With r2SCAN, we obtain for Sn on Hf's site next to interstitial O in monoclinic HfO2 (P21/c) (charge 0, on the O site with 3 Hf at 2.04 to 2.14 Å) a Bader effective charge of an individual O atom at a distance of 2.7 Å from the defect center of -1.27 e, a Bader effective charge of an individual O atom at a distance of 2.9 Å from the defect center of -1.28 e, a Bader effective charge of an individual O atom at a distance of 3.3 Å from the defect center of -1.33 e, an average partial charge from Bader analysis of 3 oxygen atoms 3.4 Å away from the defect center of -1.35 e, a Bader effective charge of an individual O atom at a distance of 3.8 Å from the defect center of -1.28 e and a Bader effective charge of an individual Hf atom at a distance of 4.1 Å from the defect center of 2.65 e.